PBE predicts that VW2MoSi8 (P4/mmm) has a density of states within about 0.4 eV of the Fermi level of 0.230 states/eV per atom.
PBE predicts that HfZrAs4 (Pmn21) (-1.5% biaxial strain in the (100) plane) has a density of states within about 0.4 eV of the Fermi level of 0.171 states/eV per atom.
LDA predicts that Co3Ni2Si10 (C2/m) has a density of states within about 0.4 eV of the Fermi level of 0.216 states/eV per atom.
PBE gives cubic Ti2C a density of states within about 0.4 eV of the Fermi level of 0.528 states/eV per atom.
PBEsol predicts that Sn7Ge2Si7 (P3m1) has a density of states within about 0.4 eV of the Fermi level of 0.173 states/eV per atom.
GFN1-xTB (tight binding) gives SiC (Pmm2) (+4.5% biaxial strain in the (100) plane) (remark: doubtful: it relaxed to a cell whose proportions differ from the given one's by over 8%) a density of states within about 0.4 eV of the Fermi level of 0.327 states/eV per atom, an energy relative to the unstrained cell of 37.30 meV/atom and a mean in-plane stress, positive in tension of 9.265 GPa.
PBEsol gives Ag7In5 (Imm2) (+2.4% [100] uniaxial strain) a density of states within about 0.4 eV of the Fermi level of 0.265 states/eV per atom and a uniaxial stress, positive in tension of 1.551 GPa.
PBE gives TiTaNb5Ru7 (Amm2) (+2% uniaxial strain along [100], other dimensions held) a density of states within about 0.4 eV of the Fermi level of 0.892 states/eV per atom and a uniaxial stress, positive in tension of 6.960 GPa.
r2SCAN predicts that Hf5C5O2 (C2/m) (same cell size and shape as Hf5N5O2) has a density of states within about 0.4 eV of the Fermi level of 0.192 states/eV per atom.
PBE gives W2Mo5N7 (P-6m2) (under biaxial strain of -2.25% in the (0001) plane, other dimensions fixed) a density of states within about 0.4 eV of the Fermi level of 0.528 states/eV per atom, an energy relative to the unstrained cell of 27.36 meV/atom and a mean in-plane stress, positive in tension of -19.73 GPa.
PBEsol predicts that MnFe2Ni9 (P-3m1) has a density of states within about 0.4 eV of the Fermi level of 0.828 states/eV per atom, a spin polarisation near the Fermi level of -33.19 % and a largest spin moment on one atom of 3.084 μB.
PBEsol gives SrInSn (Pnma) a density of states within about 0.4 eV of the Fermi level of 0.388 states/eV per atom.
r2SCAN+rVV10 predicts that MoReS3Se (P-6m2) (+3% equibiaxial strain in (0001)) has a density of states within about 0.4 eV of the Fermi level of 0.486 states/eV per atom.
LDA predicts that Mo3ReS4Se4 (P3m1) (+1% equibiaxial strain in (0001)) (remark: doubtful) has a density of states within about 0.4 eV of the Fermi level of 0.280 states/eV per atom.
LDA gives Hf2TaC3 (C2/m) (C2/m configuration, 44% heteroatomic pairs) a density of states within about 0.4 eV of the Fermi level of 0.230 states/eV per atom.
PBE+D3(BJ) predicts that TaMo3S8 (Imm2) (+1% [001] uniaxial strain, lateral dimensions fixed) (remark: doubtful) has a density of states within about 0.4 eV of the Fermi level of 0.227 states/eV per atom.